{"compound": "Ti5In", "space_group": "Amm2, No. 38", "system": "(010) face, t_film = 5.9 Å", "method": "r2SCAN", "remark": "doubtful: the cells may differ in a second way, such as a distortion that only some of them made, so their differences needn't come from the stated change", "surface energy [J/m2]": 1.61}
{"compound": "NiSbTe", "space_group": "P213, No. 198", "system": "(001) face, t_film = 12.5 Å", "method": "SevenNet-0 (machine-learned potential)", "surface energy [J/m2]": 0.31}
{"compound": "W5As4", "space_group": "I4/m", "system": "(110) surface, 13.6 Å film", "method": "r2SCAN+SOC", "remark": "doubtful: it includes the strain energy of another functional's geometry", "surface energy [J/m2]": 1.05}
{"compound": "ordered PbSe0.75Te0.25", "space_group": "Imm2, No. 44", "system": "(100) face, t_film = 6.2 Å", "method": "PET-MAD-S 1.6 (machine-learned potential)", "surface energy [J/m2]": 0.14}
{"compound": "KHSe3", "space_group": "P-1, No. 2", "system": "(100) face, t_film = 6.3 Å", "method": "HISS", "remark": "doubtful: it includes the strain energy of another functional's geometry", "surface energy [J/m2]": 0.09}
{"compound": "Co3Cu", "space_group": "R-3m, No. 166", "system": "(11-20) face, t_film = 3.7 Å", "method": "MEAM (force field)", "surface energy [J/m2]": 1.97}
{"compound": "Ti3MoC3N", "space_group": "R3m, No. 160", "system": "(11-20) face, t_film = 6.0 Å", "method": "LDA", "remark": "doubtful: it includes the strain energy of another functional's geometry", "surface energy [J/m2]": 3.55}
{"compound": "Fr2WOCl5", "space_group": "I4mm, No. 107", "system": "(100) face, t_film = 7.1 Å", "method": "PET-MAD-S 1.6 (machine-learned potential)", "surface energy [J/m2]": 0.19}